First-principles data

- Br₈Ca₂CdSn (P2/m, #10): r²SCAN+rVV10 conduction-band effective mass 1.40 m_e
- MoTa₄Ti (C2/m, #12): r2SCAN meta-GGA atomic volume 17.4 Å³ per atom
- AgF₃OTe (P4₂/n, #86): r²SCAN shifted to the HSE06 gap ordinary index no at 589 nm (E ⊥ c) 1.83, refractive index along the c axis at 589 nm 1.86
- thorium tellurite (P2₁/c, #14): r2SCAN meta-GGA me* at 2° from [101̄] 1.8 m_e, effective mass of electrons along the crystallographic b axis 2.2 m_e, me* at 14° from [101] 4.4 m_e
- Ag2In2SiS6 (Cc): r2SCAN meta-GGA elastic shear modulus 17.6 GPa, elastic modulus (E) 45.7 GPa, Poisson's ratio σ 0.30, ρ 4.34 g/cm3, bulk modulus (K) 38.0 GPa, universal elastic anisotropy index 0.26 [measured: density = 4.443 g/cm³ (monoclinic, X-ray density)]
- C₁₆H₁₆BFeP (P1̄, #2): r²SCAN+rVV10 atomic volume 9.6 Å³ per atom
- AgLaMg₁₁ (C2/m, #12): r2SCAN meta-GGA elastic shear modulus 31.2 GPa, elastic modulus (E) 75.6 GPa, Poisson's ratio σ 0.21, ρ 2.82 g/cm3, bulk modulus (K) 43.4 GPa, universal elastic anisotropy index 0.22
- VPd8Pt2 (C2/m): r2SCAN meta-GGA V-projected spin moment magnitude from a calculation with spin-orbit coupling 1.25 Bohr magnetons, Pt-projected spin moment magnitude from a calculation with spin-orbit coupling 0.14 Bohr magnetons, total spin magnetization with SOC 0.33 μB per formula unit
- AlCuSc₄Zn₂ (R3̄m, #166): r2SCAN meta-GGA Re εr at 633 nm wavelength 1.3, imaginary permittivity ε″ at 633 nm 18
- CaGaLaPt (Amm2, #38): r2SCAN meta-GGA Re εr at 633 nm wavelength -7.5, imaginary permittivity ε″ at 633 nm 12
- Br₅CeCs₂ (Pnma, #62): r²SCAN+U cerium site moment 1.00 Bohr magnetons
- S₂SbSn₆Te₃ (C2/m, #12): r²SCAN+rVV10 barycentre of the filled part of the Sb 5p band referenced to the Fermi energy -3.04 eV, number of 5s electrons per tellurium atom in filled states 1.8, barycentre of the filled part of the Te 5s band referenced to the Fermi energy -11.52 eV, number of 5p electrons per tellurium atom in filled states 4.3, barycentre of the filled part of the Te 5p band referenced to the Fermi energy -3.06 eV, number of 3p electrons per sulfur atom in filled states 4.6
- CuMgRuSn (F4̄3m, #216): r2SCAN meta-GGA N(EF) with SOC 0.47 per eV per atom
- AgF₄Yb (I4/mcm, #140): r2SCAN meta-GGA maximum spin moment within an atomic sphere 0.92 Bohr magnetons
- TiTaMnRh (P4mm): r2SCAN meta-GGA bulk modulus B 224 GPa
- Sr2CeTcO6 (P21/c): r2SCAN meta-GGA separation of the two highest valence bands in the VBM spin channel 0.24 eV
- Co₄ScTi (F4̄3m, #216): r2SCAN meta-GGA bare Drude plasma energy 3.71 eV, lowest-energy plasmon 9.83 eV, −ε1/ε2 at 633 nm 0.21, solar absorptance of an opaque sample 36 %, visible light transmittance of a 10 nm film 18 %, mean imaginary dielectric constant ε₂ due to interband transitions at wavelengths of 800 to 2500 nm 54
- LaYAuSi3 (Fmmm): r2SCAN meta-GGA shortest Si–Si distance 2.34 angstrom, shortest Au–Si distance 2.37 angstrom, shortest La–Si distance 3.16 angstrom, shortest Y–Au distance 3.19 angstrom
- Cs₂Li₂O₄Rh (Immm, #71): r²SCAN shifted to the HSE06 gap calculated absorption onset relative to the band gap 0.83 eV, direct absorption edge (α = 10 μm⁻¹) 3.04 eV, direct-transition absorption coefficient α(589 nm) 0.23 per μm, η_max of an ideal 0.5 μm thick solar cell (direct transitions only) 10.8 %
- Ag₆AlCa₁₂ (Im3̄, #204): r2SCAN meta-GGA average partial charge on calcium by Bader partitioning 1.20 e, average partial charge on silver by Bader partitioning -1.82 e, average partial charge on aluminum by Bader partitioning -3.24 e
- ordered MgSe₀.₅S₀.₅ (I4̄2d, #122): r2SCAN meta-GGA electron effective mass in the ab plane 0.25 m_e, c-axis electron effective mass 0.25 m_e
- MgO₁₀V₄ (Pm, #6): r²SCAN+U separation of the two highest valence bands in the VBM spin channel 0.10 eV
- C₃N₃P₂Zr₈ (P3̄m1, #164): r2SCAN meta-GGA elastic constant C11 378 GPa, elastic constant C12 113 GPa, elastic constant C13 131 GPa, elastic constant C33 397 GPa, elastic constant C44 162 GPa, elastic constant C14 1.4 GPa
- Ga₂S₄Sb (I4/m, #87): r²SCAN+rVV10 shifted to the HSE06 gap calculated absorption onset relative to the band gap 0.03 eV, direct absorption edge (α = 10 μm⁻¹) 1.88 eV, direct-transition absorption coefficient α(589 nm) 3.0 per μm, η_max of an ideal 0.5 μm thick solar cell (direct transitions only) 23.6 %